DFT results

LDA predicts that LiSr [No. 123] (remark: doubtful: the cell and its end members may not have kept one structure) has a mixing energy relative to Sr and Li in the Fm-3m structure of 34.52 meV per atom.